O on As's site in Ti2RhIrAs2 (space group Pm) (site 1a at 0.37 0 0.12, in the growth that favours it most) was studied in r2SCAN with HSE06 band edges (remark: further charges may be stable), where its defect formation energy with EF halfway between the VBM and CBM equals 4.91 eV.